Simulation summary

Compound; Symmetry; Functional; Compression modulus [GPa]
Nb2Mo6C3N5; P3m1; PET-OMat-S (machine-learned potential); 325
antiperovskite Sr3SnO; -; AM05; 47
Nb2Mn3Al; P63/mmc; r2SCAN; 111
PbBiSbO6; P312; HSE06; 96
TiNb2Ru6Al3; Immm; MACE-MPA-0 (machine-learned potential); 254
Rb4CdP2; R-3m; r2SCAN; 16
TiSb3P; Pm; PBEsol; 68
SnGe3Si9C; Cm; r2SCAN; 89
Ti2VIr3; P4/mmm; PBEsol; 265
La2Ni2O5; P42/m; r2SCAN; 146
Li2HgSiSe4; I-42m; SevenNet-0 (machine-learned potential); 29
MgPt2Ni; I4/mmm; PBEsol; 187
BeCd4Te5; Imm2; PBEsol; 44
AgIn4AlTe8; P-42m; PET-OMat-S (machine-learned potential); 20
MgScNO; P4/mmm; PBEsol; 184
Nb8Sn3AuC4; Imm2; PET-OMat-S (machine-learned potential); 164